First-principles data

| Compound | Space group | System | Functional | Work function [eV] |
|---|---|---|---|---|
| Pd5Zn6 | C2/m | (010) surface, 12.8 Å film | r²SCAN+D3(BJ) | 4.53 |